First-principles data

RbAuTe (Pmma, orthorhombic) | HSE06 | calculated least direct gap 1.96 eV
KLi₂In₂As₃ (P4̄m2, tetragonal) | HSE06 | calculated least direct gap 0.93 eV
Li₄TeO₅ (P1̄, triclinic) | HSE06 | calculated least direct gap 5.22 eV | calculated band gap with spin-orbit coupling 5.07 eV | density 4.28 g/cm³ | energy above competing phases -34 meV/atom
cubic MgZrF₆ | HSE06 | calculated least direct gap 9.15 eV
Zn₃Al₂Te₆ (R3, rhombohedral) | HSE06 | calculated least direct gap 2.53 eV
As₄Se₄ (P2₁/c, monoclinic) | HSE06 | calculated least direct gap 2.15 eV
Na₂AlRhO₄ (C2/m, monoclinic) | HSE06 | calculated least direct gap 3.70 eV